Computed values

MoO2Cl2 adsorbed on a full inhibitor layer of HCOOH (bound by HCOOH + OH* → CHO2* + H2O; 4.1 per nm²) on amorphous SiO2 surface bearing 4.1 OH groups per nm² (slab cell with a surface area of 1.45 nm²) was studied in r2SCAN+rVV10 (remark: not checked against measurements; one patch of a glass that a learned potential made; the slab has a lower form), where its molecular adsorption energy (negative if bound) equals -0.96 eV.